crystal, symmetry, functional, remark, average electron effective mass [m₀]
ZnLuAlSe4, I-4, r2SCAN meta-GGA, doubtful, 0.63